DFT results

1. amorphous Ga-Zn oxide (Ga:Zn = 2:1), H atom (neighbours Zn at 1.63 Å (which has 3 O), Ga at 1.76 Å (4 O); nearest O at 2.32 and 2.57 Å) at an O vacancy holding two H (charge +2; as one H on metal and a hydroxyl; the missing O was bonded to 2 Ga and 2 Zn; nearest metals Ga at 1.9 Å, Zn at 1.9 Å, Ga at 2.4 Å, Zn at 2.5 Å and Zn at 3.3 Å): LAK on r²SCAN geometries (remark: such values missed their lab check, which had only other elements; a learned potential made the glass) C_Q(²H) 0.078 MHz, asymmetry η_Q of the quadrupole coupling tensor 0.25
2. amorphous In-Zn oxide (In:Zn = 5:1), H atom (neighbours In at 1.77 Å (which has 5 O), Zn at 1.85 Å (4 O); nearest O at 2.27 and 2.48 Å) at interstitial H (charge -1; as H on metal; nearest metals In at 1.8 Å, Zn at 1.9 Å, In at 2.8 Å, Zn at 2.9 Å and In at 2.9 Å): r2SCAN meta-GGA (remark: such values missed their lab check, which had only other elements; a learned potential made the glass; usually not the lowest form at this charge) C_Q(²H) 0.073 MHz, asymmetry η_Q of the quadrupole coupling tensor 0.04
3. amorphous phase of In-Ga-Zn-O with 1:2:1 cation stoichiometry, H atom (of a hydroxyl; nearest O at 0.974 and 1.70 Å; its O has Zn at 1.98 Å (which has 4 O), Zn at 2.07 Å (4 O)) at interstitial H (charge -1; as a hydroxyl; nearest metals Zn at 2.5 Å, Zn at 2.5 Å, Ga at 2.6 Å, Ga at 2.6 Å and Ga at 2.9 Å): r2SCAN meta-GGA (remark: such values missed their lab check, which had only other elements; a learned potential made the glass; metals trap two of the electrons, and in HSE06 such forms are almost never as stable as charge +1; includes a lasting rearrangement of the glass) C_Q(²H) 0.256 MHz, asymmetry η_Q of the quadrupole coupling tensor 0.04
4. amorphous phase of In-Ga-Zn-O with 1:1:2 cation stoichiometry, H atom (of a hydroxyl; nearest O at 1.016 and 1.56 Å; its O has Zn at 2.08 Å (which has 5 O), In at 2.10 Å (5 O), Zn at 2.22 Å (4 O)) at interstitial H (charge -1; as a hydroxyl; nearest metals Zn at 2.2 Å, In at 2.4 Å, Zn at 2.4 Å, Zn at 2.7 Å and Zn at 3.0 Å): HSE06 on r²SCAN geometries (remark: such values missed their lab check, which had only other elements; a learned potential made the glass; it may ionize in a larger cell; metals trap two of the electrons, and in HSE06 such forms are almost never as stable as charge +1) C_Q(²H) 0.161 MHz, asymmetry η_Q of the quadrupole coupling tensor 0.19
5. amorphous phase of In-Ga-Zn-O with 2:1:3 cation stoichiometry, H atom (neighbours In at 1.74 Å (which has 5 O); nearest O at 2.46 and 2.51 Å) at an O vacancy holding one H (charge -1; as H on metal; the missing O was bonded to 1 In, 1 Ga and 1 Zn; nearest metals Zn at 1.7 Å, Ga at 1.7 Å, In at 2.3 Å, In at 2.8 Å and Zn at 3.2 Å): HSE06 on r²SCAN geometries (remark: such values missed their lab check, which had only other elements; a learned potential made the glass; it may ionize in a larger cell; metals trap two of the electrons, and in HSE06 such forms are almost never as stable as charge +1) C_Q(²H) 0.062 MHz, asymmetry η_Q of the quadrupole coupling tensor 0.06
6. amorphous phase of In-Ga-Zn-O with 10:1:1 cation stoichiometry, H atom (of a hydroxyl; nearest O at 0.986 and 1.68 Å; its O has In at 2.13 Å (which has 5 O), In at 2.16 Å (6 O)) at interstitial H (charge -1; as a hydroxyl; nearest metals In at 2.4 Å, In at 2.5 Å, In at 2.7 Å, In at 2.9 Å and Ga at 3.2 Å): HSE06 on r²SCAN geometries (remark: such values missed their lab check, which had only other elements; a learned potential made the glass; it may ionize in a larger cell; metals trap two of the electrons, and in HSE06 such forms are almost never as stable as charge +1; includes a lasting rearrangement of the glass) C_Q(²H) 0.229 MHz, asymmetry η_Q of the quadrupole coupling tensor 0.08
7. amorphous In-Ga-Zn oxide (In:Ga:Zn = 1:3:6), H atom (of a hydroxyl; nearest O at 0.980 and 1.78 Å; its O has Zn at 2.01 Å (which has 4 O), In at 2.24 Å (4 O)) at interstitial H (charge -1; as a hydroxyl; nearest metals Zn at 2.5 Å, Zn at 2.6 Å, In at 2.7 Å, In at 2.8 Å and In at 3.1 Å): LAK on r²SCAN geometries (remark: such values missed their lab check, which had only other elements; a learned potential made the glass; metals trap two of the electrons, and in HSE06 such forms are almost never as stable as charge +1) C_Q(²H) 0.241 MHz, asymmetry η_Q of the quadrupole coupling tensor 0.04
8. a-InZnO (In:Zn = 1:1), H atom (of a hydroxyl; nearest O at 0.980 and 1.84 Å; its O has Zn at 2.03 Å (which has 4 O), In at 2.22 Å (6 O), In at 2.41 Å (5 O)) at interstitial H (charge +1; as a hydroxyl; nearest metals In at 2.4 Å, Zn at 2.4 Å, In at 2.7 Å, Zn at 2.7 Å and In at 2.7 Å): r2SCAN meta-GGA (remark: such values missed their lab check, which had only other elements; a learned potential made the glass) C_Q(²H) 0.252 MHz, asymmetry η_Q of the quadrupole coupling tensor 0.04
9. a-InGaO (In:Ga = 1:5), H atom (of a hydroxyl; nearest O at 0.964 and 2.39 Å; its O has Ga at 1.97 Å (which has 5 O), Ga at 2.10 Å (5 O), Ga at 2.23 Å (5 O)) at interstitial H (charge -1; as a hydroxyl; nearest metals Ga at 2.6 Å, Ga at 2.6 Å, Ga at 2.7 Å, Ga at 2.8 Å and Ga at 3.0 Å): r2SCAN meta-GGA (remark: such values missed their lab check, which had only other elements; a learned potential made the glass; metals trap two of the electrons, and in HSE06 such forms are almost never as stable as charge +1; includes a lasting rearrangement of the glass) C_Q(²H) 0.301 MHz, asymmetry η_Q of the quadrupole coupling tensor 0.03
10. amorphous phase of In-Ga-Zn-O with 2:3:1 cation stoichiometry, H atom (of a hydroxyl; nearest O at 0.971 and 2.47 Å; its O has Ga at 2.18 Å (which has 5 O), In at 2.21 Å (6 O), In at 2.45 Å (4 O)) at interstitial H (charge -1; as a hydroxyl; nearest metals Ga at 2.5 Å, In at 2.7 Å, Ga at 2.9 Å, In at 2.9 Å and Ga at 3.1 Å): r2SCAN meta-GGA (remark: such values missed their lab check, which had only other elements; a learned potential made the glass; metals trap two of the electrons, and in HSE06 such forms are almost never as stable as charge +1) C_Q(²H) 0.291 MHz, asymmetry η_Q of the quadrupole coupling tensor 0.02
11. a-GaZnO (Ga:Zn = 1:5), H atom (neighbours Ga at 1.61 Å (which has 3 O), Zn at 1.86 Å (3 O); nearest O at 2.76 and 2.81 Å) at an O vacancy holding two H (charge +2; as one H on metal and a hydroxyl; the missing O was bonded to 1 Ga and 3 Zn; nearest metals Ga at 1.8 Å, Zn at 1.9 Å, Zn at 2.5 Å, Ga at 3.2 Å and Zn at 3.2 Å): LAK on r²SCAN geometries (remark: such values missed their lab check, which had only other elements; a learned potential made the glass) C_Q(²H) 0.069 MHz, asymmetry η_Q of the quadrupole coupling tensor 0.27
12. amorphous phase of In-Ga-Zn-O with 1:4:1 cation stoichiometry, H atom (neighbours Ga at 1.55 Å (which has 3 O); nearest O at 2.46 and 2.50 Å) at an O vacancy with one H 2.5 Å away (charge +1; as H on metal; the missing O was bonded to 3 Ga; the metals nearest to the vacant site are Ga at 1.8 Å, Ga at 2.2 Å, Ga at 2.3 Å, Zn at 2.8 Å and Ga at 3.1 Å): LAK on r²SCAN geometries (remark: such values missed their lab check, which had only other elements; a learned potential made the glass) C_Q(²H) 0.088 MHz, asymmetry η_Q of the quadrupole coupling tensor 0.08